- KY2CuS4 in No. 63: r2SCAN energy of formation -1.93 eV/atom
- SrBi2Te4 in No. 166: r2SCANh energy of formation -0.75 eV/atom
- SrNi2Ge in No. 194: r2SCAN energy of formation -0.42 eV/atom
- La4BiTe3 in No. 139: r2SCAN+rVV10 energy of formation -1.72 eV/atom